Simulation summary

TaZr$_{5}$Si$_{4}$ (P4/m, no. 83) / PBEsol / enthalpy of formation -0.93 eV atom⁻¹
TaScBa$_{2}$O$_{6}$ (P4/mmm, no. 123) / LDA / enthalpy of formation -3.61 eV atom⁻¹
Al$_{4}$CdP$_{4}$Te (R3m, no. 160) / r²SCAN / enthalpy of formation -0.61 eV atom⁻¹
Hg$_{3}$Na$_{2}$KSbP (R3m, no. 160) / WC (remark: doubtful: it includes the strain energy of another functional's geometry) / enthalpy of formation -0.08 eV atom⁻¹
PbPtLi$_{2}$Sr (I4mm, no. 107) / MACE-MPA-0 (machine-learned potential) / enthalpy of formation -0.47 eV atom⁻¹
Sn$_{7}$Ge$_{6}$Pb$_{2}$Si (Pm, no. 6) / LDA / enthalpy of formation 0.10 eV atom⁻¹
Ta$_{3}$TiSi$_{2}$ (Fmm2, no. 42) / LDA (remark: doubtful: it includes the strain energy of another functional's geometry) / enthalpy of formation -0.63 eV atom⁻¹
AuAg$_{2}$Ti (I4/mmm, no. 139) / MACE-MPA-0 (machine-learned potential) / enthalpy of formation -0.05 eV atom⁻¹
Rb3CdH5 (I4/mcm) / mBEEF / enthalpy of formation -0.27 eV atom⁻¹
In$_{2}$AlZn$_{3}$Y$_{3}$La$_{3}$ (Imm2, no. 44) / PBEsol / enthalpy of formation -0.39 eV atom⁻¹
AgKPCl$_{6}$ (C2, no. 5) / LDA (remark: doubtful: it relaxed to a cell whose proportions differ from the given one's by over 8%) / enthalpy of formation -1.00 eV atom⁻¹
MoNbTa$_{2}$C$_{3}$ (R3m, no. 160) / r²SCAN+D3(BJ)+SOC / enthalpy of formation -0.49 eV atom⁻¹
Cd$_{4}$PbSe$_{5}$ (Imm2, no. 44) / PBEsol / enthalpy of formation -0.49 eV atom⁻¹
Au5Ge (C2/m) / HSE06 (remark: doubtful: it relaxed to a cell whose proportions differ from the given one's by over 8%) / enthalpy of formation 0.07 eV atom⁻¹
PtTiSSe$_{3}$ (P3m1, no. 156) / r²SCAN+D3(BJ) / enthalpy of formation -0.92 eV atom⁻¹
CuLaMg (P4/nmm, no. 129) / r²SCAN+SOC / enthalpy of formation -0.11 eV atom⁻¹